Computed values

| crystal | symmetry | functional | remark | net magnetization [μB per atom] |
|---|---|---|---|---|
| PdP4S6 | F-43m | r²SCAN+rVV10 | - | 0.00 |
| LiUSiO5 | Cc | DFT-HSE06 | - | 0.00 |
| IO2F | P212121, orthorhombic | r²SCAN+rVV10 | - | 0.00 |
| intermetallic KLu2Au3 | P4/mmm, tetragonal | DFT-r2SCAN | - | 0.00 |
| Bi2CdZrO6 (bismuth cadmium zirconium oxide) | R3, rhombohedral | DFT-HSE06 | - | 0.00 |
| Na2Sn2Ge2O7 | P321, trigonal | DFT-r2SCAN | - | 0.00 |
| intermetallic LaAcIn | P63/mmc, hexagonal | DFT-r2SCAN | - | 0.00 |
| NaBaAgZn | R3m | DFT-r2SCAN | - | 0.00 |
| intermetallic ScMgZr | P4mm, tetragonal | DFT-r2SCAN | - | 0.00 |
| K4Ge3Te6 | C2, monoclinic | DFT-r2SCAN | - | 0.00 |
| intermetallic BaIrIn4 | Pmma, orthorhombic | DFT-r2SCAN | - | 0.00 |
| CdIn2Te4 | I4/m | r²SCAN+rVV10 | - | 0.00 |
| CaGaCl3 | R-3 | vdW-DF3-opt2 | - | 0.00 |
| SmAuAs2 | P4/nmm | r²SCAN+rVV10 | 4f moments left out | 0.00 |
| CeCd2O2F4 | P-3m1, trigonal | r²SCAN+rVV10 | - | 0.00 |
| Li3Rh2H6 | I4/mmm | DFT-r2SCAN | - | 0.00 |